Calculated properties

## perovskite lanthanum lutetium oxide
HSE06 hybrid DFT results
remark: without LO-TO splitting
highest zone-center phonon: 632 cm⁻¹

## GaSiSbTe (P6̄m2)
vdW-DF3-opt2 results
density: 4.89 g/cm³
energy above competing phases: 87 meV/atom

## (110) FeCoPt surface (I4mm)
r2SCAN meta-GGA results
work function: 4.87 eV

## boron monosulfide (BS) (P6₃/mmc)
HSE06+D3 results
formation energy: -0.50 eV per atom

## Pb₃MoO₆ (P1̄), gap: HSE06, wavelength: 193, period: 100, width: 30, height: 150
Meep, on r2SCAN with the gap of HSE06 results
wire grid's extinction ratio at 193 nm: 38.3 dB
wire grid's transmittance at 193 nm: 27 %

## Hf₆NbN₇ (R3̄)
r2SCAN meta-GGA results
phonon-limited resistivity at 300 K along the best direction in r2SCAN: 37.46 μΩ cm
ratio of the highest to the lowest resistivity by direction in r2SCAN: 1.22
phonon-limited resistivity at 77 K by Ziman's formula in r2SCAN: 6.43 μΩ cm
rise of the phonon-limited resistivity with temperature at 300 K in r2SCAN: 0.386 % per K
Drude lifetime of the electrons at 300 K in r2SCAN: 3.2 fs
plasma energy in r2SCAN: 6.21 eV

## AgRhS₂ (P3m1)
r2SCAN+rVV10 results
formation energy: -0.40 eV per atom

## KZnCrO₄F (P1̄)
HSE06 hybrid DFT results
computed least direct gap: 4.04 eV

## ordered PtSn₀.₅Si₀.₅Se (R3)
r2SCAN+rVV10 results
density: 10.03 g/cm³
energy above competing phases: 63 meV/atom
cohesive energy: 4.95 eV/atom

## AlIr₅V₆O₂₄ (Imm2)
HSE06 hybrid DFT results
computed band gap with spin-orbit coupling: 1.99 eV
density: 6.42 g/cm³
energy above competing phases: 22 meV/atom

## InSiPS (Pmn2₁)
HSE06 hybrid DFT results
complexity factor of the electrons in HSE06: 2.6
electron mass in HSE06, in the lightest direction: 0.21 mₑ
electron mass in HSE06, in the heaviest direction: 0.77 mₑ
least vertical distance from the electrons' band to the next, near its edge, in HSE06: 0.38 eV
assured complexity factor of the electrons in HSE06: 1.6
assured density-of-states mass of the electrons in HSE06: 0.54 mₑ

## AlB2-type VB2 (P6/mmm)
r2SCAN meta-GGA results
product of λ and the phonons' mean square energy in r2SCAN, with any correction for spin-orbit coupling: 903 meV²
logarithmic mean energy of the phonons that couple in r2SCAN, with any correction for spin-orbit coupling: 43.9 meV

## AgAl₃Sb₂Te₂ (P4̄m2), temperature: 300
r2SCAN+rVV10 results
lattice thermal conductivity along c at 300 K by the Boltzmann equation in r2SCAN: 1.33 W/(m K)

## LaSiBO5 (P31)
r2SCAN, quasi-harmonic to first order results
mean linear thermal expansion at 300 K by r2SCAN: 3.7 10⁻⁶/K
mean linear thermal expansion from 300 to 1000 K by r2SCAN: 5.0 10⁻⁶/K
mean Grüneisen parameter at 300 K by r2SCAN: 0.73
thermal pressure coefficient at 300 K by r2SCAN: 1.62 MPa/K

## ordered GeSe₀.₅S₀.₅ (Pmc2₁)
r2SCAN+D4 results
density: 4.70 g/cm³

## HgBeTe2 (I-42d)
r2SCAN meta-GGA results
density: 6.85 g/cm³
energy above competing phases: 19 meV/atom
cohesive energy: 2.51 eV/atom